Calculated properties

- Ni₂PtSe₄ (Fd-3m): DFT (r2SCAN) field gradient Vzz (Ni) -1.28 ×10²¹ V/m², field gradient's asymmetry (Ni) 0.00, quadrupole coupling size (Ni) 5.02 MHz, highest NQR line (Ni) 2.51 MHz, field gradient Vzz (Pt) 0.00 ×10²¹ V/m², field gradient Vzz (Se) 9.10 ×10²¹ V/m²
- Rb2TiF8 (C2/m): DFT (r2SCAN) field gradient Vzz (Rb) -3.44 ×10²¹ V/m², field gradient's asymmetry (Rb) 0.99, quadrupole coupling size (Rb) 11.1 MHz, highest NQR line (Rb) 6.41 MHz, field gradient Vzz (Ti) 1.69 ×10²¹ V/m², field gradient's asymmetry (Ti) 0.16
- In₃Sn₃Se₈ (R-3m): r²SCAN+rVV10 interband ε2 (0.5 eV) 3.1, interband ε2 (0.75 eV) 0.69, interband ε2 (1 eV) 2.5, interband ε2 (1.25 eV) 3.7, interband ε2 (1.5 eV) 4.9, interband ε2 (2 eV) 5.3
- Cu₂MgGeSe₄ (I-42m): r²SCAN shifted to the HSE06 gap computed onset above band gap 0.03 eV, onset of direct absorption at 10 per μm 2.04 eV, direct absorption at 589 nm 12 per μm, efficiency of an ideal solar cell 0.5 μm thick by direct absorption 31.8 %
- Bi₄CuTe₇ (P-3m1): r²SCAN+rVV10 interband ε2 (0.5 eV) 33, interband ε2 (0.75 eV) 15, interband ε2 (1 eV) 7.9, interband ε2 (1.25 eV) 9.9, interband ε2 (1.5 eV) 20, interband ε2 (2 eV) 45
- Sr₃Pd₆Ga₂ (Im-3m): DFT (r2SCAN) plasma frequency 3.21 eV, rms Fermi velocity 4.37 ×10⁵ m/s, resistivity times mean free path 21.8 ×10⁻¹⁶ Ω m²
- Rb₂Sn(OH)₆ (R-3), Mössbauer signal from 119Sn nuclei: DFT (r2SCAN) isomer shift against CaSnO3 or SnO2 (Sn) 0.11 mm/s, quadrupole splitting (Sn) 0.25 mm/s, field gradient Vzz (Sn) -3.01 ×10²¹ V/m², field gradient's asymmetry (Sn) 0.00
- AuRhS₂ (C2/c): r²SCAN shifted to the HSE06 gap refractive index at 589 nm (nearly perpendicular to the ab plane) 4.04, refractive index at 589 nm (at 9° from a) 4.99, refractive index at 589 nm (along b) 4.77
- Hg₂SeAt (C2): r²SCAN+rVV10 field gradient Vzz (Se) -15.2 ×10²¹ V/m², field gradient's asymmetry (Se) 0.82, field gradient Vzz (At) 95.9 ×10²¹ V/m², field gradient's asymmetry (At) 0.26
- FeRh₂Se₄ (C2/m): DFT (r2SCAN) mean spins with what they induce (Fe) 3.8 μB
- FrMo₂O₆ (Fd-3m): r²SCAN+U volume 15.3 Å³/atom
- C₇H₄Ag₂O₆S (P-1): hybrid DFT (HSE06) computed least direct gap 4.14 eV, computed band gap with spin-orbit coupling 4.09 eV
- ZrAgIn (P-6m2): DFT (r2SCAN) permittivity at 633 nm (ε1) -1.0, permittivity at 633 nm (ε2) 19
- ScPt₂Ga (I4/mmm): DFT (r2SCAN) electrons per atom (filled shells, Ga 4p) 2.4, band centre from the Fermi level (filled shells, Ga 4p) -4.11 eV
- La₂NiSi₃ (P6/mmm): DFT (r2SCAN) mean interband ε2 from 800 to 2500 nm 20
- NdBiI₆ (C2): r²SCAN+rVV10 shifted to the HSE06 gap refractive index at 589 nm (perpendicular to the ab plane) 2.44, refractive index at 589 nm (along b) 2.49, refractive index at 589 nm (along a) 2.49